Computed values

RuSiSm (P4/nmm) by PBEsol → energy to lift an f electron into the empty bands, in the Hubbard-I limit 5.1 eV
CoF₆Fr₂Rb (Fm-3m) by r2SCAN+U (remark: the magnetic order is undecided) → net moment 0.00 μB per atom
β-silicon carbide by diffusion Monte Carlo on cohesion (with LDA's fixed nodes) → cohesive energy by diffusion Monte Carlo 6.45 eV per atom [measured: cohesive energy = 6.34 eV per atom (β (cubic))]
diphosphorus tetrachloride (P-1) by r2SCAN+D4 → lattice energy 58.1 kJ/mol
Cs3RhO3 (P-1) by r²SCAN → energy of formation -1.22 eV per atom
F₅GaIn₂ (P4/mmm) by r²SCAN → energy of formation -2.31 eV per atom
HfMoSi (P-62m) by r²SCAN → largest atomic moment 0.39 μB, magnetisation 0.14 T, size of the spin polarisation at Fermi level 29 %, lead of parallel spins over the best other order 7 meV per magnetic atom
KNaO (Fddd) by r²SCAN → net moment 0.00 μB per atom